Computed values

## C13H14AgClN2O4S2 (P-1)
r2SCAN+rVV10 results
elastic stiffness constant C44: 7.9 GPa
elastic stiffness constant C55: 7.7 GPa
elastic stiffness constant C66: 3.6 GPa
elastic stiffness constant C14: 4.4 GPa
elastic stiffness constant C15: -1.4 GPa
elastic stiffness constant C16: -0.8 GPa

## C11H11N9O3 (P-1)
r2SCAN+rVV10 results
effective mass of electrons: 5.60 mₑ

## RbScSnCl6 (P312)
r2SCAN+rVV10 results
elastic stiffness constant C11: 31.4 GPa
elastic stiffness constant C12: 28.5 GPa
elastic stiffness constant C13: 12.6 GPa
elastic stiffness constant C33: 12.1 GPa
elastic stiffness constant C44: 8.4 GPa
elastic stiffness constant C15: 3.1 GPa

## Pt3Au3Te8 (R-3m)
r2SCAN+rVV10 results
C_abs/V of a small sphere in water (400–700 nm): 17 μm²/μm³
C_abs/V of a small sphere in water (700–1350 nm): 6.5 μm²/μm³

## Y2Ru2Zn15 (R-3m)
r²SCAN results
ρ × λ (worst axis): 37.6 ×10⁻¹⁶ Ω m²

## Pt(NH3)4Cl2·4NH3 (P21/c)
r2SCAN+rVV10 results
E_hull: 0.0 meV atom⁻¹
cohesive energy (E_coh): 3.42 eV per atom
mass per unit volume: 2.08 g cm⁻³
heat of formation with spin-orbit effects included: -0.469 eV per atom

## BaCa2Pd2 (C2/m)
r²SCAN results
Ba 5d partial density of states at the Fermi level per eV per Ba atom: 0.63
Ca 3d partial density of states at the Fermi level per eV per Ca atom: 0.34
Pd 4d partial density of states at the Fermi level per eV per Pd atom: 0.081

## ZrTa4Mo5 (P4/mmm)
r²SCAN results
K0: 215 GPa